formula	system	functional	remark	pre-modification mean ICOHP of the Au-Au back bonds that survive, at surface Au that becomes bonded to 1 added H [eV]	ICOHP_avg,after of retained Au–Au back bonds for surface Au coordinated by 1 added H [eV]
H/Au(100) with 0.7 H atoms nm⁻² adsorbed on the originally clean surface	1.34 nm² cell	r2SCAN+rVV10	from a provisional projection	-0.71	-0.62